underdense amorphous InGaZnO₄ of density 5.53 g/cm³, In atom (neighbours O at 2.05, 2.15, 2.17 and 2.21 Å; H at 1.81 Å; nearest metal Zn at 3.20 Å; 1.81 Å from the defect) at an O vacancy holding one H (charge +1; as H on metal; the missing O was bonded to 2 In and 1 Zn; nearest metals In at 1.9 Å, In at 2.0 Å, In at 3.2 Å, Zn at 3.4 Å and In at 3.4 Å) by r²SCAN (remark: not checked against measurements; a learned potential made the glass; includes a lasting rearrangement of the glass; without the cell's charged background, about 0.2 eV higher per unit of positive charge; with the core hole its sign may differ) => initial-state chemical shift of the In 1s binding energy from its mean in the defect-free film 0.10 eV, initial-state ΔBE(In 1s) vs. the same atom without the defect 0.06 eV